Calculated properties

HSE06 gives Ti3Cu2AgS8 (R-3m) an energy of formation of -1.0 eV per atom.
PBEsol predicts that BiAuPd5 (P4/mmm, #123) has a bulk modulus of 154 GPa.
PBEsol predicts that Sn2Mg5 (C2/m, #12) has a mean distance from the Mg site to its 12 nearest neighbours of 3.167 Å.
B3PW91 predicts that In4Ga2AsSb5 (Pmm2, #25) (remark: doubtful) has a computed band gap of 0.4 eV.
WC gives TiMoV2N4 (P-6m2, #187) (remark: doubtful: it includes the strain energy of another functional's geometry) an energy of formation of -1.1 eV per atom.
PBEsol gives Li5PS4Cl2 (Amm2, #38) (uniaxial [010] strain of -4.5%, laterally clamped) a mean distance to the nearest neighbour of 2.201 Å, a shortest distance from P to its first shell of neighbours of 2.047 Å and a longest distance from P to its first shell of neighbours of 2.052 Å.
HSE06 predicts that Hf2Al2BaO8 (P-3, #147) has a computed band gap of 5.8 eV.
PBEsol gives Al2Ag3Ta (P6_3/mmc, #194) (remark: without LO-TO splitting) a top optical phonon of 307 cm⁻¹.